First-principles data

Q: What does transition-state theory on rev-vdW-DF2//r2SCAN+rVV10 give for the reaction N-H* + MoO2Cl2 → N-MoO2Cl* + HCl at a full inhibitor layer of aniline (bound by aniline + NH2* → C6H6N* + NH3; 3.8 per nm²), less one molecule per cell, on aminated m-HfO2(001) with 3.8 bridging NH2/nm² and 3.8 bridging OH/nm² (in-plane cell area 1.06 nm², pressure of the gas 10 Pa) (remark: not checked against measurements; an unconfirmed saddle; the slab has a lower form; with estimated vibrations)?
A: The log10 of the net rate per site in s⁻¹ at 250 °C, ignoring competing reactions is 0.9, the log10 of the net rate per site in s⁻¹ at 400 °C, ignoring competing reactions is 0.3 and the log10 of the net rate per site in s⁻¹ at 550 °C, ignoring competing reactions is 0.0.